DFT results

Within AM05, Nb4Ga3 (P6/mmm) (-0.5% uniaxial strain along [1-100]) is found to have a mean density of states in a window of roughly ±0.2 eV centred on EF of 0.850 states/eV per atom.